First-principles data

GaBiO3 (Cm) | HSE | calculated E_g^dir: 3.99 eV
ScCs3I6 (P2_1/c), spin polarisation off | r²SCAN+U+rVV10 | calculated E_g^dir: 2.90 eV
Rh3B7O13Br (F-43c) | HSE | calculated E_g^dir: 3.09 eV | density: 5.05 g/cm^3
Mg3Ge2O9H4 (P31m) | HSE06+D3 | calculated E_g^dir: 4.89 eV | density: 3.29 g/cm^3 | E_hull (compound itself excluded from the hull): 12 meV/atom
Fr3TeO3I (P3) | r²SCANh | calculated E_g^dir: 4.88 eV | calculated band gap with SOC: 4.56 eV | density: 5.09 g/cm^3 | E_hull (compound itself excluded from the hull): 44 meV/atom
AlInZn2SeS4 (R3m) | HSE | calculated E_g^dir: 1.98 eV | calculated band gap with SOC: 1.85 eV
ditellurium bromide (C2/m) | HSE | calculated E_g^dir: 1.32 eV
ReSnCl6 (P-31c) | HSE | calculated E_g^dir: 2.22 eV